Simulation summary

When the reaction MoO2Br2* → MoOBr2* + O* on Si-terminated tetragonal MoSi2(112) is calculated with RPBE//rev-vdW-DF2, the activation barrier from the adsorbed reactant is 0.40 eV and the energy of the transition state relative to the gas-phase reactant is -1.03 eV.
When the splitting of surface-bound NO into adsorbed nitrogen and oxygen atoms on Si-terminated NbSi₂(10-12) is calculated with RPBE//rev-vdW-DF2 (remark: the surface itself rearranges), the activation barrier from the adsorbed reactant is 0.30 eV.
We ran RPBE//rev-vdW-DF2 on the SiH₃CH₂CHCH₂* fragmentation step giving CH₂CHCH₂* + SiH₃* on a CoSi(100) slab with an Co/Si mixed termination (remark: it probably has a faster way to split) and found that its activation barrier from the adsorbed reactant is 0.99 eV and its energy of the transition state relative to the gas-phase reactant is -0.03 eV.
We ran RPBE//rev-vdW-DF2 on the reaction CCCCC* → CCCC* + C* on Al/Co-terminated CoAl(110) and found that its activation barrier from the adsorbed reactant is 1.51 eV.
When the reaction cyclo[CCHCHCHCH]* → cyclo[CCCHCHCH]* + H* on Al-terminated γ-TiAl(110) is calculated with r2SCAN+rVV10//rev-vdW-DF2 (remark: the same calculation in rev-vdW-DF2 missed its lab check; the slab's lower magnetic state isn't used), the activation barrier from the adsorbed reactant is 0.10 eV.
When CHCH₂CCCHCHC(a) → CHCHCCCHCHC(a) + H(a) on the Ir(211) facet is calculated with optB88-vdW//rev-vdW-DF2 (remark: the same calculation in rev-vdW-DF2 missed its lab check), the activation barrier from the adsorbed reactant is 0.65 eV.
We ran RPBE//rev-vdW-DF2 on *AlClF₂ → *AlClF + *F on Al₃Ta(110) (Al-terminated) and found that its activation barrier from the adsorbed reactant is 0.73 eV and its energy of the transition state relative to the gas-phase reactant is -1.03 eV.
When the reaction Ru(CH2CHCHCH2)(PhEt)* → Ru(PhEt)* + CH2CHCHCH2* on Ru(0001) precovered with 7.5 H per nm² (1.59 nm² cell, PhEt: ethylbenzene) is calculated with rev-vdW-DF2 (remark: this method missed its lab check on clean surfaces' barriers; the barrier may be far too high, as the path may not begin at the reactant's lowest pose; DFT didn't follow the whole path), the activation barrier from the adsorbed reactant is 1.03 eV, the energy of the transition state relative to the gas-phase reactant is -2.11 eV and the energy of the transition state less that on the clean surface, both relative to the gas is 0.76 eV.
We ran rev-vdW-DF2 on *AlH₂F → *AlHF + *H on Al₃Ti(110) (Al-terminated) (remark: this method missed its lab check) and found that its activation barrier from the adsorbed reactant is 0.39 eV and its energy of the transition state relative to the gas-phase reactant is -1.44 eV.
We ran RPBE//rev-vdW-DF2 on the reaction AlHCl* → AlCl* + H* on Al/Sc-terminated Al3Sc(111) and found that its activation barrier from the adsorbed reactant is 0.35 eV.
We ran rev-vdW-DF2 on the splitting of surface-bound MoO₂(NH₃)Cl₂ into surface-bound MoO₂(NH₃)Cl and one chlorine adatom on the (001) face of beta-Mo₂N terminated by molybdenum and nitrogen (remark: this method missed its lab check) and found that its activation barrier from the adsorbed reactant is 0.38 eV.
When the reaction CCCCC* → CCCC* + C* on Rh(211) is calculated with RPBE//rev-vdW-DF2, the activation barrier from the adsorbed reactant is 1.06 eV.
We ran RPBE//rev-vdW-DF2 on the reaction BCl* → B* + Cl* on Mo(321) and found that its activation barrier from the adsorbed reactant is 0.03 eV.
When the rearrangement of adsorbed Ta(NH₃)Cl₄ to adsorbed Ta(HCl)(NH₂)Cl₃ on the N-terminated (10-11) surface of ε-TaN is calculated with r2SCAN+rVV10//rev-vdW-DF2 (remark: the same calculation in rev-vdW-DF2 missed its lab check; only an estimate, as no saddle converged; further bonds break past the saddle), the activation barrier from the adsorbed reactant is 1.90 eV.
When CH₃C(a) → CH₂C(a) + H(a) on the Cu(111) facet is calculated with RPBE//rev-vdW-DF2, the activation barrier from the adsorbed reactant is 1.36 eV.
When the reaction Al(C2H5)(EtCp)* → Al(C2H5)* + (EtCp)* on Al/Ir-terminated IrAl(110) is calculated with optB88-vdW//rev-vdW-DF2 (remark: the same calculation in rev-vdW-DF2 missed its lab check), the activation barrier from the adsorbed reactant is 0.35 eV.
When the reaction N2* → 2 N* on Si/Ti-terminated C54-TiSi2(131) (axes a < b < c) is calculated with rev-vdW-DF2 (remark: this method missed its lab check), the activation barrier from the adsorbed reactant is 0.63 eV and the energy of the transition state relative to the gas-phase reactant is -0.19 eV.
When CHC(C)C(a) → CCC(a) + CH(a) on the nickel (111) surface is calculated with r2SCAN+rVV10//rev-vdW-DF2 (remark: the same calculation in rev-vdW-DF2 missed its lab check), the activation barrier from the adsorbed reactant is 0.35 eV.
When CCHCHCHCC* dissociation to CHCHCHC* + C2* on Si-terminated WSi₂(112) (tetragonal phase) is calculated with r2SCAN+rVV10//rev-vdW-DF2 (remark: the same calculation in rev-vdW-DF2 missed its lab check), the activation barrier from the adsorbed reactant is 1.90 eV.
When the reaction SiH3F* → SiH2F* + H* on Si-terminated IrSi(011) (axes b < a < c) is calculated with rev-vdW-DF2 (remark: this method missed its lab check; it probably has a faster way to split; DFT didn't follow the whole path; the saddle is mainly another motion than the bond's breaking), the activation barrier from the adsorbed reactant is 0.00 eV and the energy of the transition state relative to the gas-phase reactant is -0.29 eV.
We ran rev-vdW-DF2 on *SiHCl₂ → *SiHCl + *Cl on TaSi₂(10-12) (Si-terminated) (remark: this method missed its lab check) and found that its activation barrier from the adsorbed reactant is 0.23 eV.
We ran optB88-vdW//rev-vdW-DF2 on *COH → *CO + *H on CoSi₂(111) (Si-terminated) (remark: the same calculation in rev-vdW-DF2 missed its lab check) and found that its activation barrier from the adsorbed reactant is 0.53 eV.
We ran optB88-vdW//rev-vdW-DF2 on the reaction SiFI3* → SiI3* + F* on Ni/Si-terminated NiSi(111) (remark: the same calculation in rev-vdW-DF2 missed its lab check; the path may rise further; only an estimate, as no saddle converged; further bonds break past the saddle) and found that its activation barrier from the adsorbed reactant is 0.34 eV and its energy of the transition state relative to the gas-phase reactant is -0.50 eV.
We ran RPBE//rev-vdW-DF2 on the reaction SiH2Cl* → SiHCl* + H* on Si-terminated ZrSi2(021) (axes c < a < b) and found that its activation barrier from the adsorbed reactant is 0.64 eV.